low-density amorphous InGaZnO4 (5.24 g/cm³), O atom (bonded to 1 In, 1 Ga and 1 Zn at 1.85 to 2.11 Å), quenched sample no. 5, free of defects by r²SCAN with semicore states (remark: such values missed their lab check; a learned potential made the glass) -> ¹⁷O quadrupole coupling constant (C_Q) 5.59 MHz